{"formula": "OH-terminated amorphous SiO2 (4.1 OH nm⁻²)", "case": "band of the symmetric Si-O stretch of OH bonded to Si (mixed with the motion of the slab's own bonds; one mode per cell) at the reacting site after the step O-H* + SiMe3Cl → O-SiMe3* + HCl, A_cell = 1.5 nm²", "xc": "DFT-PBEsol", "remark": "not checked against measurements; one small patch, and a learned potential made the glass; the product may have lower forms", "surface-normal component of the infrared intensity per cell [km/mol]": 0.3}
{"formula": "bare Si(001) slab with the (2×1) reconstruction", "case": "band of the rock of SbH2 bonded to Si (one mode per cell) at the reacting site after the step SbH3(g) → SbH2* + H* (at the two atoms of one dimer (bare Si and bare Si)), A_cell = 2.4 nm²", "xc": "rev-vdW-DF2", "remark": "not checked against measurements; the product may have lower forms", "surface-normal component of the infrared intensity per cell [km/mol]": 4.5}